Simulation summary

Crystal; Space group; Case; Theory; Electronic density of states near the Fermi level (within about 0.4 eV) [states/eV per atom]
monoclinic Pt3Pd2Ni3Si4; No. 6; neutral Pd-site vacancy (12-fold site), 24-atom cell; LDA; 0.244
Nb5MoN6; P-6m2; -; LDA; 0.287